Computed values

PBEsol gives the band of the symmetric Si-Cl stretch of Cl bonded to Si (mixed with the Si-Si stretch of Si bonded to three Cl and Si; the higher in wavenumber of 2 such; one mode per cell) at the reacting site after the step SiCl4(g) → SiCl3* + Cl* (at two bonded surface atoms (bare Si and bare Si)) on otherwise H-passivated (110) surface of Si (1.3 nm² per periodic cell) (remark: not checked against measurements; the product may have lower forms) an integrated IR absorption intensity per cell, polarised along the surface normal of 40 km/mol.

HSE06 gives In on Hf's site next to N on O's site in monoclinic HfO2 (P21/c) (in its lowest form at each charge) (remark: the supercell may bias an open shell's anisotropy; not checked against measurements) a shift of the defect formation energy on -1.5% hydrostatic volume change, q = +1, Fermi level pinned at the valence band maximum of 101 meV, a shift of the defect formation energy on +1.5% hydrostatic volume change, q = +1, Fermi level pinned at the valence band maximum of -102 meV, a formation energy at -2% (001) biaxial strain relative to the unstrained crystal, charge state +1, Fermi level at the valence band maximum of 122 meV, a formation energy at +2% (001) biaxial strain relative to the unstrained crystal, charge state +1, Fermi level at the valence band maximum of -210 meV, a change in defect formation energy at -1% strain under uniaxial stress along [100], charge state +1, Fermi level at the VBM of 34 meV and a change in defect formation energy at +1% strain under uniaxial stress along [100], charge state +1, Fermi level at the VBM of -36 meV.

LDA on r²SCAN+rVV10 geometries gives a free-standing (001) film of 6 cation layers cut from polar orthorhombic (Pca21) ZrO2 (polar axis c, with 1 × (O replaced by N on the positive face and O replaced by F on the negative face) per 27 Å² cell) (remark: not checked against measurements; rough, as the bare film leaves this phase) an energy change from the bare film (per pair of charges put on the faces, taking up HF and NH3 and giving off H2O, negative if favorable) of 1.835 eV.

HSE06 gives an N vacancy near the interface of Si$_{3}$N$_{4}$ on the polar faces of Al$_{0.25}$Ga$_{0.75}$N (0.8 Å into the Al0.25Ga0.75N from interface 2, the N face, (000-1), of Al0.25Ga0.75N against Si3N4, total charge +1, reaction: the N vacancy + H2 → 2 H on its cations) (remark: one path at one site in one model; the H2 is bound to the site; a doubtful saddle; no saddle lies above both ends; more than one step, with one saddle converged; the path dips below its end; not checked against measurements) a reverse activation energy of 1.29 eV.

r²SCAN-D4/SMD//B3LYP-D4 with 12 explicit outer waters predicts that [Pb(C$_{2}$HO$_{4}$)(H$_{2}$O)$_{2}$]⁺(aq) + H$_{2}$O(aq) ⇌ [Pb(C$_{2}$O$_{4}$)(H$_{2}$O)$_{3}$](aq) + H⁺(aq) (ligand, in any protonation state: oxalate) (remark: the same calculation in ωB97M-V/SMD missed its lab check; the method's mean absolute error on like measurements is 2.6 log units) has a pKa value at 25 °C of -1.8.

RPBE//rev-vdW-DF2 gives the elementary step HCOOH* → HCOO* + H* on EtCp-covered Ru(10$\bar{1}$5) (1.8 EtCp nm⁻²) (slab cell with a surface area of 1.69 nm²) an activation energy of the reverse reaction from the separately adsorbed products of 1.51 eV.

rev-vdW-DF2 gives subsurface interstitial N under the Si-terminated tetragonal WSi2(112) surface (the most weakly bound atom of an adsorbed layer of 4.8 N atoms/nm² (4 per cell), with the others left on the surface, most stable site 2.15 to 4.3 Å deep) a maximum host displacement Δr$_{max}$ due to all N atoms in the cell of 0.33 Å and a total strain energy of the substrate in the simulation cell, arising from all its N atoms of 2.14 eV.

r2SCAN gives a SH-treated Si dangling bond (N3 back-bonded) near the Si$_{3}$N$_{4}$/GaN interface on the polar faces (1.0 Å deep in a-Si$_{3}$N$_{4}$ on N-face GaN (000$\bar{1}$), interface 2) (remark: one site in one model; a metastable level in HSE06; the glass itself may hold the carrier; a lower structure may be missing; the passivant also bonds to other atoms; a nearby site is lower; a lower state of another sort isn't counted; the same calculation in HSE06 missed its lab check) an ε(+1/0) − E$_{VBM}$, GaN of 0.47 eV.

PBEsol ΔSCF on r²SCAN+rVV10 geometries predicts that a surface Ir atom (bonded to 9 Ir, and to C and Co of the adsorbate; 0.1 Å above the adsorbate-free surface's top heavy atom) beside the adsorbed product of the step CCTBA → CO* + C11H10Co2O5* (CCTBA dissociates at its Co-C bond) on uncovered (111) face of iridium (adsorbate coverage of 0.98 per nm²) (remark: its lab check passed, but had no case like this; the product may have lower forms) has an Ir 4f7/2 core-level binding energy (CLBE, Fermi-level reference, aligned to one measured peak) of 60.41 eV and an Ir 4f7/2 CLS relative to the substrate component of -0.40 eV.

PBEsol gives the band of the O-H stretch of OH bonded to Al and In (one mode per cell) at the reacting site after the step O-H* + AlMe3 → O-AlMe2* + CH4 on amorphous InGaZnO4 with 6.9 OH per nm² (1.2 nm² cell) (remark: not checked against measurements; one small patch, and a learned potential made the glass; the product may have lower forms) an integrated IR absorption intensity per cell, polarised along the surface normal of 21 km/mol.

RPBE on r²SCAN geometries predicts that B-for-Ni substitution in amorphous Ni$_{60}$Nb$_{40}$ (site-averaged) (remark: not checked against measurements; a learned potential made the glass; only 2 sites gave a value) has a site-substitution energy against elemental bulk B and Ni of -0.11 eV.

rev-vdW-DF2//r²SCAN+rVV10 gives the etch step (*Ge)2(*GeCl)SiCl + Cl(g) → (*Ge)(*GeCl)SiCl2 + *Ge• (Cl• breaking the Si-Ge back bond, from the Si side) on Si0.5Ge0.5(100)-(2×1), with one Cl on each dimer atom (at a site where one Si atom starts bonded to Cl at 2.04, Ge at 2.38, Ge at 2.39, Ge at 2.46 Å, 1.22 nm² cell) (remark: not checked against measurements; one random arrangement of the alloy; without the halogen atom's spin-orbit coupling) an initial-state adsorption energy E$_{ads}$ (negative values indicate binding) of -0.44 eV.